Within r²SCAN, monoclinic GaSiO3 (C2/c) is found to have a density of 4.33 g/cm³, an energy above the convex hull of competing phases of 199 meV atom⁻¹ and an atomisation energy per atom of 5.53 eV/atom.

Within r²SCAN, NdTbS3 (Pnma) is found to have a density of 5.80 g/cm³ and an energy above the convex hull of competing phases of -4 meV atom⁻¹.